First-principles data

Q: What does r2SCAN meta-GGA give for AgBiZnF6 [P-31c]?
A: The mean Ag Bader volume is 20.8 Å^3, the mean Bi Bader volume is 18.4 Å^3, the mean Zn Bader volume is 8.7 Å^3 and the mean F Bader volume is 15.0 Å^3.

Q: What does r²SCAN+rVV10 give for Sr2Y2Bi2P [I4/mmm]?
A: The density of electronic states at εF is 0.61 per eV per atom.

Task: estimate the r2SCAN meta-GGA result for YGaGe [Cc].
Answer: density of electronic states at εF 0.11 per eV per atom

Task: estimate the r²SCAN+rVV10 result for SrYNiTe3 [C2/m].
Answer: maximum sphere-projected spin moment 0.81 Bohr magnetons

Q: What does r²SCAN+rVV10 give for Na3USb3Se8 [R-3m]?
A: The mean net atomic charge of Na from Bader analysis is 0.85 e, the mean net atomic charge of U from Bader analysis is 1.95 e, the mean net atomic charge of Sb from Bader analysis is 1.09 e and the mean net atomic charge of Se from Bader analysis is -0.97 e.

Task: estimate the r2SCAN meta-GGA result for BaCa2Mg2Ga2 [R-3m].
Answer: N_5d(EF) of Ba in states/(eV·Ba atom) 0.43, N_3d(EF) of Ca in states/(eV·Ca atom) 0.39, N_4s(EF) of Ga in states/(eV·Ga atom) 0.005 and N_4p(EF) of Ga in states/(eV·Ga atom) 0.48

Task: estimate the r²SCAN+rVV10 shifted to the HSE06 gap result for Tl3Tb2YTe6 [C2/m] (remark: 4f levels left out).
Answer: theoretical onset–gap separation (E_onset − E_gap) 1.37 eV, energy at which direct absorption first reaches 10 per micrometre 2.81 eV, α_dir(589 nm) 0.10 per μm and limiting efficiency of a 0.5-micrometre-thick solar cell based on the direct absorption spectrum 5.4 %

Q: What does r2SCAN meta-GGA give for Y3Co8Cu [R3m]?
A: The slope of ln(magnetic moment) vs. ln(volume) is 0.87 and the hydrostatic bulk modulus is 123 GPa.

Q: What does r²SCAN shifted to the HSE06 gap give for BaH2TeO2F4 [Pmn21]?
A: The refractive index along the a axis at 589 nm is 1.69, the index of refraction along b at a wavelength of 589 nm is 1.71 and the nc(589 nm) is 1.63.

Q: What does r²SCAN+rVV10 shifted to the HSE06 gap give for ordered Mg0.8Cd0.2Se [P3m1]?
A: The refractive index at 589 nm (E ⊥ c) is 2.26 and the nc(589 nm) is 2.27.

Q: What does r2SCAN meta-GGA give for Sr2NpVO6 [P21/c]?
A: The magnetization is 0.34 T.

Q: What does r2SCAN meta-GGA give for YHfPd4Al2 [P-6m2]?
A: The aluminum electric field gradient (Vzz) is 3.56 ×10²¹ V/m², the (Vxx − Vyy)/Vzz at the Al site is 0.00, the modulus of the aluminum nuclear quadrupole coupling e²Qq/h is 12.6 MHz and the highest ν_NQR(Al) is 3.78 MHz.